Computed values

Compound & Symmetry & Functional & Result & measured \\
\hline
ZrSr₂Cl₈ & P2₁/c, monoclinic & r²SCAN+rVV10 & volume per atom 28 Å³/atom & - \\
pyrite-type manganese diselenide & - & HSE06 & magnetic moment 0.0 μB/atom & MnSe2 (P-3m1): saturation moment per atom = 1.3 μB (monolayer, film, approximate, MBE-grown on GaSe-seeded GaAs) \\